Calculated properties

crystal	space group	functional	remark	total magnetic moment per atom [μ_B/atom]	measured
Bi$_5$O$_2$S$_5$	C2/m, No. 12	r2SCAN	-	0.0	-
Rb$_2$BaNb$_2$O$_7$	Fmm2, No. 42	r2SCAN	-	0.0	-
PrNdTe	I4/mmm, No. 139	rev-vdW-DF2	4f moments left out	0.0	-
Sr$_2$Au$_3$Bi	P2$_1$/m, No. 11	PBEsol	-	0.0	-
InSbS$_2$	R$\bar{3}$m, No. 166	r²SCAN+rVV10	-	0.0	-
Th3P4-type Nd$_3$Te$_4$	-	r2SCAN	4f moments left out	0.0	-
hexagonal iron monogermanide	-	r2SCAN	the magnetic order is undecided	0.0	FeGe (B20, P213): saturation moment per atom 0.5 μB (bulk, field-saturated helimagnet)
Be2PbGeAs4	I-4	r2SCAN	-	0.0	-
galena (lead monosulfide)	-	r2SCAN	-	0.0	-
Hf$_3$SiC	Cmcm, No. 63	r²SCAN+rVV10	-	0.0	-
rutile-type palladium difluoride	-	HSE06	-	0.0	-
Rb$_3$AuGe$_4$	Pmmn, No. 59	r2SCAN	-	0.0	-